* La4Si2O7S3 (I4_1/amd, no. 141), V_S defect, Wyckoff position 4a (0, 0.75, 0.12): r²SCAN with HSE06 band edges (remark: further charges may be stable) no. of unpaired electrons for defect charge +2 0.00, no. of unpaired electrons for defect charge +1 1, no. of unpaired electrons for defect charge 0 0.00
* Zn3Mg (R-3m, no. 166), (10-11) surface plane, Zn termination above 2 Zn, Zn and 2 Zn: r2SCAN work function φ 4.5 eV
* Bi2In4S9 (P-3c1), Sn on Bi's site: HSE06 (remark: further charges may be stable) (+/−) transition level above the valence band 1.22 eV, (+/−) transition level below the conduction band 0.73 eV
* MgO (Fm-3m), N on O's site next to Na on Mg's site: HSE06 (remark: shallow levels aren't counted) lowest stable charge state -2 e